DFT results

crystal  space group  system  functional  remark  result
AuCuIn  Cmcm  +2% biaxial strain in the (001) plane  PET-MAD-S 1.6 (machine-learned potential)  -  mean atomic volume 17.4 Å³ per atom
Ca2Sn (dicalcium stannide)  Pnma  +1.5% shear strain between [010] and [100]  DFT (r2SCAN)  -  strain energy 0.654 meV atom⁻¹; shear stress 0.433 GPa
AuSbSn2  P-3m1  -  vdW-DF-cx  -  mean atomic volume 26.8 Å³ per atom
PbSrSn2O6  Fm-3m  -  DFT (LDA)  doubtful: it includes the strain energy of another functional's geometry  energy per atom referenced to the I-42m structure 47.35 meV atom⁻¹